Simulation summary

Ga₂Te₂S [#44] by r²SCAN+rVV10 shifted to the HSE06 gap -> refractive index in the long-wavelength limit 2.80, ε_inf 7.86, real part of the complex refractive index at 589 nm 3.14, optical anisotropy Δn in the long-wavelength limit 0.108, birefringence at a wavelength of 589 nm 0.160, threshold energy for direct absorption of 1 per micrometer 2.51 eV
Na4US5 [I4/m] by r²SCAN shifted to the HSE06 gap + spin-orbit coupling -> refractive index in the long-wavelength limit 2.37, ε_inf 5.62, real part of the complex refractive index at 589 nm 2.98, optical anisotropy Δn in the long-wavelength limit 0.019, birefringence at a wavelength of 589 nm 0.947, threshold energy for direct absorption of 1 per micrometer 1.99 eV
ErNiNpO₆ [#163] by r²SCAN+U shifted to the HSE06 gap -> refractive index in the long-wavelength limit 2.22, ε_inf 4.93, real part of the complex refractive index at 589 nm 2.34, optical anisotropy Δn in the long-wavelength limit 0.128, birefringence at a wavelength of 589 nm 0.159, threshold energy for direct absorption of 1 per micrometer 2.55 eV
Li₂PbGeCl₆ [#146] by r²SCAN shifted to the HSE06 gap + spin-orbit coupling -> refractive index in the long-wavelength limit 1.97, ε_inf 3.89, real part of the complex refractive index at 589 nm 2.04, optical anisotropy Δn in the long-wavelength limit 0.015, birefringence at a wavelength of 589 nm 0.019, Abbe number 21
Tm₃AuO₆ [#2] by r²SCAN shifted to the HSE06 gap -> refractive index in the long-wavelength limit 2.10, ε_inf 4.39, real part of the complex refractive index at 589 nm 2.15, optical anisotropy Δn in the long-wavelength limit 0.283, birefringence at a wavelength of 589 nm 0.333, Abbe number 25
K₂AgCr₂O₈·2H₂O [#2] by r²SCAN shifted to the HSE06 gap -> refractive index in the long-wavelength limit 1.95, ε_inf 3.78, real part of the complex refractive index at 589 nm 2.08, optical anisotropy Δn in the long-wavelength limit 0.167, birefringence at a wavelength of 589 nm 0.315, threshold energy for direct absorption of 1 per micrometer 2.32 eV
KV2SbO8 [C2/m] by r²SCAN shifted to the HSE06 gap -> refractive index in the long-wavelength limit 1.84, ε_inf 3.40, real part of the complex refractive index at 589 nm 1.89, optical anisotropy Δn in the long-wavelength limit 0.113, birefringence at a wavelength of 589 nm 0.119, Abbe number 27
Tl₃Pb₂NbS₆ [#12] by r²SCAN+rVV10 shifted to the HSE06 gap -> refractive index in the long-wavelength limit 3.57, ε_inf 12.8, real part of the complex refractive index at 589 nm 3.86, optical anisotropy Δn in the long-wavelength limit 0.137, birefringence at a wavelength of 589 nm 0.282, threshold energy for direct absorption of 1 per micrometer 1.36 eV
CuZn2AlS4 [I-42m] by r²SCAN shifted to the HSE06 gap -> refractive index in the long-wavelength limit 2.31, ε_inf 5.35, real part of the complex refractive index at 589 nm 2.41, optical anisotropy Δn in the long-wavelength limit 0.007, birefringence at a wavelength of 589 nm 0.007, Abbe number 18
LiNbFeSi [#216] by r²SCAN shifted to the HSE06 gap -> refractive index in the long-wavelength limit 4.56, ε_inf 20.8, real part of the complex refractive index at 589 nm 6.32, threshold energy for direct absorption of 1 per micrometer 1.93 eV, calculated offset of the absorption onset above the band gap 0.86 eV, threshold energy for direct absorption of 10 per micrometer 2.29 eV
KRhZnH6 [P312] by r²SCAN shifted to the HSE06 gap -> refractive index in the long-wavelength limit 1.95, ε_inf 3.81, real part of the complex refractive index at 589 nm 2.01, optical anisotropy Δn in the long-wavelength limit 0.209, birefringence at a wavelength of 589 nm 0.247, Abbe number 21
Ce₂CdN₂Se₂ [#137] by r²SCAN shifted to the HSE06 gap -> refractive index in the long-wavelength limit 3.01, ε_inf 9.06, real part of the complex refractive index at 589 nm 3.77, optical anisotropy Δn in the long-wavelength limit 0.135, birefringence at a wavelength of 589 nm 0.267, threshold energy for direct absorption of 1 per micrometer 1.93 eV
Ca2GaAlO5 [Ima2] by r²SCAN shifted to the HSE06 gap -> refractive index in the long-wavelength limit 1.80, ε_inf 3.24, real part of the complex refractive index at 589 nm 1.82, optical anisotropy Δn in the long-wavelength limit 0.050, birefringence at a wavelength of 589 nm 0.053, Abbe number 49
ScThI₆ [#162] by r²SCAN+rVV10 shifted to the HSE06 gap -> refractive index in the long-wavelength limit 2.32, ε_inf 5.38, real part of the complex refractive index at 589 nm 2.83, optical anisotropy Δn in the long-wavelength limit 0.554, birefringence at a wavelength of 589 nm 1.503, threshold energy for direct absorption of 1 per micrometer 1.50 eV
RbNaNpCl₆ [#163] by r²SCAN+rVV10 shifted to the HSE06 gap -> refractive index in the long-wavelength limit 1.63, ε_inf 2.64, real part of the complex refractive index at 589 nm 1.65, optical anisotropy Δn in the long-wavelength limit 0.007, birefringence at a wavelength of 589 nm 0.008, Abbe number 37
KCe2PaO6(O2) [P2/m] by r²SCAN shifted to the HSE06 gap -> refractive index in the long-wavelength limit 2.16, ε_inf 4.67, real part of the complex refractive index at 589 nm 2.27, optical anisotropy Δn in the long-wavelength limit 0.072, birefringence at a wavelength of 589 nm 0.090, Abbe number 12